First-principles data

Within HSE06 hybrid DFT, InGa2AlO6 (space group R3) is found to have a theoretical energy band gap of 4.39 eV.
Within DFT (PBE), AlRu2W (space group Fm-3m) is found to have a minimum optical phonon frequency ω_min at the Γ point (imaginary modes negative) of 139.9 cm^-1.
Within PBE+D3(BJ), SbB2As3 (space group P-6m2) (+1% biaxial strain in the (0001) plane) is found to have a density of states N(E) averaged over approximately EF ± 0.4 eV of 0.162 states/eV per atom, an E_strain of 3.490 meV/atom and a mean in-plane stress σ∥ (positive = tensile) of 2.791 GPa.
LiBiO3 (space group R-3c) was studied in DFT (PBEsol), where its cell volume per atom equals 12.0 Å³ per atom.